Q: What does r2SCAN give for chalcopyrite AgGaTe2?
A: The E_f is -0.3 eV/atom.
Measurements on AgGaTe2 (I-42d) find a formation enthalpy of -119.6 kJ/mol, or -0.3099 eV/atom (298 K, EMF).

Q: What does PBEsol+DMFT at 600 K with a fixed double counting give for Co2Ni2P (space group P4/nmm) (double counting: fixed, kelvin: 600)?
A: The smaller of the magnetic-ion shares of the valence and conduction band edge states in DMFT, taken as 0 when no gap exists or a wide band sets it is 0.0 %.

Task: estimate the r2SCAN result for triclinic Ba2TaO3(BO3) (space group P-1, No. 2).
Answer: net spin moment 0.0 Bohr magnetons per atom

Task: estimate the r2SCAN result for M'-type LuTaO4.
Answer: volumetric mass density 9.73 g/cm^3 and energy of cohesion 7.43 eV/atom
Experiment gives LuTaO4 (phase not stated) a density of 9.75 g/cm³.

Q: What does r2SCAN give for trigonal Mo3Ru3H5 (space group P3m1, No. 156)?
A: The atomic volume is 9 A^3/atom.

Q: What does r2SCAN give for orthorhombic Rb2TlPdCl5 (space group Cmmm, No. 65)?
A: The E_f is -1.5 eV/atom.

Q: What does PBE give for ScMg2NiAl2 (space group Cmcm)?
A: The net spin moment is 0.0 Bohr magnetons per atom.

Q: What does r2SCAN give for hexagonal Hf5Al3N (space group P6_3/mcm, No. 193)?
A: The atomic volume is 18 A^3/atom.

Q: What does r2SCAN give for rhombohedral ScVNi2Sb2 (space group R3m, No. 160)?
A: The computed VBM–CBM gap is 0.0 eV.

Q: What does r2SCAN give for rhombohedral Na2Zn(CO3)2 (space group R-3, No. 148)?
A: The computed lowest direct bandgap is 5.02 eV.

Task: estimate the r2SCAN result for BaMgTaN3 (space group I4mm).
Answer: atomic volume 15 A^3/atom

Task: estimate the r2SCAN+rVV10 result for hexagonal ordered ZrBr1.5Cl1.5 (space group P-62m, No. 189).
Answer: volumetric mass density 3.80 g/cm^3, ΔE vs. competing phases 6 meV per atom and energy of cohesion 4.39 eV/atom